Calculated properties

The Hᵢ–Sr_Hf pair in ordered Hf₀.₅Zr₀.₅O₂ (Pc) (ordered alloy, lowest-energy configuration for each charge state) was studied in DD-r2SCAN (remark: not checked against measurements), where its lowest of the three principal elastic dipole components, charge -1, Fermi level pinned to the VBM (positive = lattice dilation) equals 16.8 eV, its middle principal elastic dipole moment at charge -1, Fermi level at VBM (sign convention: positive expands the crystal) equals 22.6 eV and its elastic dipole tensor, max. principal value (q = -1, EF at VBM, > 0 for expansion) equals 23.9 eV. An O atom (bonded to 2 In and 2 Zn; 3.72 Å from the defect) at an O vacancy holding one H (charge +1; as H on metal; the missing O was bonded to 5 Zn; nearest metals Zn at 1.9 Å, Zn at 2.0 Å, Zn at 2.1 Å, Zn at 2.4 Å and Zn at 2.5 Å) in amorphous In-Zn oxide (In:Zn = 1:2) was studied in LAK on r2SCAN geometries (remark: such values missed their lab check; a learned potential made the glass), where its ¹⁷O QCC (C_Q) equals -2.06 MHz. Within PBEsol on HSE06 geometries, the Hf_C defect in carbon (Fd3̄m) (charge +1, spin 1/2, about Cs symmetry, nucleus: Hf with 12 C at 1.89 to 2.66 Å, part of the defect, 1.89 Å from the atom with the most spin) is found to have a net spin within the atom's Voronoi cell of 0.131 electrons. Within HSE06, the Se_Si–N_Si pair in silicon-I (charge 0, spin 1/2, about C3v symmetry, nucleus: Si with 1 N at 1.83 Å and 3 Si at 2.36 to 2.43 Å, 4.62 Å from the atom with the most spin, mean of 3 alike) (remark: the cell is far too small for this state; sensitive to the k-mesh; rough, as it's sensitive to the k-mesh; the isotropic part lacks core polarization) is found to have an eigenvalue of A(²⁹Si) closest to zero of -3.11 MHz, a ²⁹Si hyperfine parameter A2 (principal values ordered by magnitude) of -3.31 MHz and a silicon-29 hyperfine interaction along the principal axis of strongest coupling of -6.54 MHz. Within PBEsol, diffusion of the pair of substitutional Cl and a vacancy on Al sites along the Σ3 (112)[11̄0] symmetric tilt grain boundary in CsCl-type NiAl (remark: not checked against measurements; the defect's lowest form includes an antisite, and might come apart) is found to have a ΔE_seg (reference: same defect in bulk NiAl, negative = segregation favored) of -1.23 eV. Within r2SCAN+rVV10, one monolayer of Pb₂SSe in the SnS structure type, oriented with Pb,S above and Pb,Se below (diagonal-polar structure, own optimized cell) (remark: not checked against measurements) is found to have a total energy minus that of the polar form of 0.56 meV per 4-atom cell. Within r2SCAN on HSE06 geometries, the Zr_Hf–Nb_Hf pair in monoclinic hafnium dioxide (P2₁/c) (charge -1, spin 1, about C1 symmetry, nucleus: O with 3 Hf at 2.12 to 2.23 Å and 1 Nb at 2.22 Å, 2.22 Å from the atom with the most spin) (remark: in a test radical the isotropic part was over 25% off the all-electron value) is found to have a ¹⁷O isotropic hyperfine coupling constant of -2.21 MHz and a ¹⁷O dipolar hyperfine coupling T (A∥ = a_iso + 2T) of -2.15 MHz. A Ga atom (in CH5GaN; bonded to N and C, and to 2 N of the surface) of the adsorbed product of the step N-GaMe2* + NH3 → N-GaMe(NH2)* + CH4 (earlier: GaMe3 binds at N-H and loses Me as CH4) on GaN(101̄0) surface with every topmost Ga capped by one NH₂ and every topmost N by one H (adsorption density 1.01 nm⁻²) was studied in PBEsol ΔSCF on r2SCAN+rVV10 geometries (remark: not checked against measurements; the product may have lower forms), where its Ga 2p3/2 CLS (ref. Ga bound to 3 C in GaMe3 gas) equals -2.15 eV. interstitial O near the SiO₂/Al₀.₂₅Ga₀.₇₅N interfaces on both polar faces (5.7 Å into the amorphous SiO2 from interface 2, the N face, (000-1), of Al0.25Ga0.75N against SiO2, bonded to 1 O + 1 Si at charge +1, bonded to 1 Ga + 1 Si at charge -2) was studied in HSE06 (remark: one site in one model; shallow levels aren't counted; includes a wider rearrangement of the stack; the defect moves or rebonds away from this site; its depth differs with its charge), where its equilibrium trap charge state with the Fermi level at Ev of Al₀.₂₅Ga₀.₇₅N equals 1 e and its stable charge state for the Fermi level at the Al₀.₂₅Ga₀.₇₅N conduction band minimum equals -2 e. Within r2SCAN-D4//ωB97X-D3(BJ), the gas-phase dissociative ionization e⁻ + AsMe2(OSiMe3) → AsMe(OSiMe3)⁺ + CH3 + 2 e⁻ (remark: not checked against measurements) is found to have a reaction threshold energy from thermochemistry at 0 K of 9.63 eV. Within rev-vdW-DF2, the band of the wag of CH2 bonded to C and Zn (mixed with the rock of CH3 bonded to C; one mode per cell) at the reacting site after the step O-SiMe3* + ZnEt2 → O-ZnEt* + SiMe3Et (earlier: SiMe3(NMe2) binds at O-H and loses NMe2 as HNMe2) on hydroxylated α-Al2O3(0001), with 15.3 bridging OH per nm² (1.4 nm² cell) (remark: such values missed their lab check in r2SCAN+rVV10; the product may have lower forms) is found to have a harm. freq. of 1163 cm⁻¹. O₃ adsorbed on fluorinated bixbyite In₂O₃(111) with 10.1 F per nm² (molecularly adsorbed at 0.56 per nm²) was studied in rev-vdW-DF2//r2SCAN+rVV10 (remark: not checked against measurements; one of several forms of this termination), where its adsorption energy (negative if bound) equals -0.53 eV. Al(CH₃)Cl* ⟶ AlCl* + CH₃* on Al/Rh-terminated RhAl(110) with an Al(CH₃) areal density of 5.9 per nm² (A = 1.01 nm²) was studied in RPBE//rev-vdW-DF2 (remark: the layer rearranges into a higher form than its reference, and a lower one may exist; a lower path, on which other bonds change too, may exist; only an estimate, as no saddle converged), where its energy barrier for the surface reaction from the adsorbed initial state equals 3.50 eV, its reverse activation energy relative to the separately adsorbed products equals 2.18 eV and its ETS(covered) − ETS(clean), both relative to the gas phase equals 4.07 eV. Within HSE06, interstitial Zn in rhombohedral Bi2Se3 (R-3m) is found to have a shortest Zn–Se separation, defect charge +2 of 2.37 Å. Vacancy-mediated migration of Pd in rhenium (P6₃/mmc) (Re-site substitutional–vacancy pair, vacancy also on the Re site) was studied in PBEsol on r2SCAN geometries (remark: the same calculation in r2SCAN missed its lab check on differences between solutes), where its activation energy for diffusion including vacancy formation, thermal equilibrium vacancies equals 5.35 eV and its diffusion activation energy at constant vacancy concentration equals 1.86 eV. gaseous FeCl2(CO)3 (name: tricarbonyldichloroiron) was studied in binary-encounter-Bethe (BEB) theory on G0W0 levels//ωB97X-D3(BJ) (remark: not checked against measurements; a ground state's spin is unsure), where its Maxwellian-averaged ionization rate coefficient at an electron temperature of 2 eV equals 4e-16 m³/s, its Maxwellian-averaged ionization rate coefficient at an electron temperature of 3 eV equals 3.3e-15 m³/s, its Maxwellian-averaged ionization rate coefficient at an electron temperature of 5 eV equals 2.2e-14 m³/s and its Maxwellian-averaged ionization rate coefficient at an electron temperature of 10 eV equals 1.2e-13 m³/s. The band of the bend of OH bonded to Si (one mode per cell) at the reacting site before the step O-H* + (O)2MoCl3* → (O)3MoCl2* + HCl (earlier: MoCl5 binds at O-H and loses Cl as HCl, then the grafted group loses Cl as HCl to another O-H) on amorphous SiO₂ with 4.1 OH/nm² (simulation cell of 1.5 nm²) was studied in r2SCAN+rVV10 (remark: such values missed their lab check in r2SCAN+rVV10; one small patch, and a learned potential made the glass; noisy force constants), where its harm. freq. equals 1038 cm⁻¹. Within rev-vdW-DF2, the surface reaction ZrBr₄* + SiCl₃* → ZrBr₃* + SiBrCl₃* on the Si-terminated ZrSi₂(021) surface (axes c < a < b) (remark: this method puts whole depositions too far uphill) is found to have a reaction energy E_rxn, non-interacting separate adsorbates of 0.95 eV. Si-site vanadium adjacent to antisite Si on the C sublattice in 4H-silicon carbide (4H polytype, charge 0, spin 1/2, on the quasi-cubic site of C and the quasi-cubic site of Si, about C1 symmetry, nucleus: V with 4 C at 1.90 to 2.40 Å and 2 Si at 2.28 to 2.61 Å, part of the defect and with the most spin) was studied in HSE06, where its net spin within the atom's Voronoi cell equals 0.958 electrons, its s-orbital spin population in the atom's PAW sphere equals 0.009 electrons, its p-projected spin magnetization within the atom's PAW sphere equals 0.002 electrons and its d-orbital spin population in the atom's PAW sphere equals 0.921 electrons. diffusion of the interstitial C along the coincidence interface of tetragonal MoSi2(110) with Ti(0001) (matched at 4:9 surface cells, rotated by 0.1°, Ti strained by 2.8% and 2.5%) was studied in PBEsol (remark: the same calculation in r2SCAN missed its lab check; an idealized interface; the defect probably lies lower away from the interface), where its ΔE_seg (reference: same defect in bulk MoSi₂, negative = segregation favored) equals -5.10 eV. An In atom (bonded to 5 O and 1 H; to 5 O without the defect; 2.31 Å from the defect) at an O vacancy holding two H (charge 0; as two H on metals; the missing O was bonded to 4 In; nearest metals In at 1.9 Å, In at 2.1 Å, In at 2.4 Å, In at 2.6 Å and In at 3.4 Å) in amorphous indium-zinc oxide (2:1 In:Zn) was studied in HSE06 on r2SCAN geometries (remark: such values missed their lab check, which had only other elements; a learned potential made the glass; the sign means little, as η is near 1), where its ¹¹⁵In quadrupolar coupling constant C_Q equals 120 MHz. The reaction GaCl3(g) → GaCl2* + Cl* (dissociative adsorption; GaCl2 goes to the Al rest atom and Cl to the Al adatom) at an adatom and the nearest rest atom (bare Al and bare Al) on clean AlN(0001)-2×2 with Al adatoms (1.00 nm² cell) was studied in rev-vdW-DF2//r2SCAN+rVV10 (remark: not checked against measurements; other bonds change too), where its reaction energy relative to the separated reactants equals -4.06 eV. Within r²SCAN, Cu on Zn's site next to S on O's site in wurtzite ZnO (P63mc) (in its lowest form at each charge) (remark: not checked against measurements) is found to have a relaxation volume for q = +2, EF at the VBM of 21.9 Å³, a ΔV_rel (q = +2, EF = EC) of 25.2 Å³, a sensitivity of the defect formation energy to biaxial tensile strain in the (001) plane, charge state +2, electron chemical potential at the VBM of -162 meV/%, a dE_f/dε for uniaxial stress ∥ [100] (ε > 0 in tension, q = +2, EF = E_VBM, min. over orientations) of -81 meV/% and a max. dE_f/dε over orientations (uniaxial stress ∥ [100], tensile ε > 0, q = +2, EF = E_VBM) of 17 meV/%. Within PBEsol on r2SCAN geometries, Ru impurity in trimolybdenum silicide (Pm3̄n) (Δμi ≤ 0 and vacancy E_f ≥ 0 as the only bounds on the rich limits, no limits from other compounds) (remark: the same calculation in r2SCAN missed its lab check; this route is in doubt) is found to have an equilibrium activation energy for diffusion by the Mo vacancy mechanism, relative to its most stable site (Mo-rich limit) of 4.99 eV and an equilibrium activation energy for diffusion by the Mo vacancy mechanism, relative to its most stable site (Si-rich limit) of 4.39 eV. Within ωB97M-V//ωB97X-D3(BJ), the gas-phase ligand exchange MoOF₄ + (CH₃)₂NNH₂ → MoO(CH₃N(CH₃)NH)F₃ + HF is found to have an Eckart tunneling correction factor for the highest transition state at 100 °C of 1, an Eckart tunneling correction factor for the highest transition state at 200 °C of 1, an Eckart tunneling correction factor for the highest transition state at 300 °C of 1 and an Eckart tunneling correction factor for the highest transition state at 400 °C of 1. Within DD-RSH-CAM, the N_Se defect in ordered Mg₀.₂₅Zn₀.₇₅Se (P4̄3m) (ordered phase of the alloy) (remark: a lower state may be missing; this method missed its lab check) is found to have an E(-/0) - E_VBM of 0.64 eV and an E_CBM - E(-/0) of 2.73 eV. A Si atom (bonded to 3 C and Cl) of intact adsorbed SiMe3Cl on clean Ta(110) surface (adsorption density 0.81 nm⁻²) was studied in RPBE ΔSCF on r2SCAN+rVV10 geometries (remark: its lab check passed, but had no case like this; at best metastable, as a reacted form is lower; a charge-transfer final state, so the main line may lie higher), where its Si 2p3/2 binding energy (referenced to the Fermi level, calibrated to one measured line) equals 101.14 eV. tetragonal (P42/nmc) Hf₀.₅Zr₀.₅O₂:Ca with Ca at a cation-site fraction of 6.25% and compensating V_O at an O-site fraction of 3.12% (in-plane lattice fixed to the polar phase's (111) plane at 0% biaxial strain, most stable orientation of this phase, one Hf₁₅Zr₁₅Ca₂O₆₂ special quasirandom structure) was studied in PBEsol (remark: the same calculation in r2SCAN+rVV10 missed its lab check; the tetragonal cell is distorted, and is tetragonal only on average), where its energy relative to the polar orthorhombic Pca2_1 film equals -14.3 meV per formula unit. Within DD-PBE0 + transition-state theory with r2SCAN prefactors, an O vacancy in amorphous Ga-Sn oxide (Ga:Sn = 1:1) (mean over sites) (remark: a learned potential made the glass; not checked against measurements; in r2SCAN it would probably ionise first at most sites; a larger cell would probably lower r2SCAN's barrier at most sites) is found to have a log10 of the vacancy hop rate (s⁻¹), lowest-barrier hop, charge state 0, 100 °C of -9.1, a log10 of the vacancy hop rate (s⁻¹), lowest-barrier hop, charge state 0, 250 °C of -2.5 and a log10 of the vacancy hop rate (s⁻¹), lowest-barrier hop, charge state 0, 400 °C of 1.2. an W atom inserted into amorphous Ta₃N₅ (q = +6 e, averaged over the simulation cells) was studied in r²SCAN (remark: a learned potential made the glass), where its Bader charge of W in the initial-state minimum before the hop equals 2.62 e, its total magnetization at the starting point of the migration path equals 0.0 μ_B, its distance between W and the closest neighboring atom in the initial configuration for migration equals 1.87 Å and its strain energy of the amorphous host at the initial state of the hop equals 6.95 eV. a shorted capacitor of wurtzite Al0.67Sc0.33N (0001) on Pt(111) and under Nb-ended NbN(111) (8 cation planes thick, ordered alloy with zigzag chains of the rarer cation, fcc Pt and rock-salt NbN strained to fit the film, abrupt single-domain model, polarized away from the top interface, at the interface that the polarization points toward) was studied in r2SCAN+rVV10 (remark: not checked against measurements; the top electrode is strained by up to 5.0%), where its interlayer spacing between the last cation layer of the film and the first electrode layer equals 2.41 Å, its intralayer buckling of the electrode's 1st layer equals 0.08 Å, its σ_Bader (electrode half next to the interface) equals -5.34 e/nm², its average net charge on the film's outermost nitrogen atoms from Bader analysis equals -2.18 e and its max. height of film N above the film's terminating cation layer equals -0.49 Å. Within r2SCAN+rVV10, the band of the C-H stretch of CH3 bonded to N (the higher in wavenumber of 2 such; 2 modes per cell) at the reacting site after the step SiMe3(NMe2) → SiMe3* + NMe2* on clean Rh(111) surface (simulation cell of 1.0 nm²) (remark: such values missed their lab check in r2SCAN+rVV10; the product may have lower forms) is found to have an intensity-weighted ⟨ν̃_harm⟩ of 2992 cm⁻¹, a 0→1 transition wavenumber (Morse oscillator estimate) of 2830 cm⁻¹ and a harmonic wavenumber after deuteration (H → D) of 2191 cm⁻¹.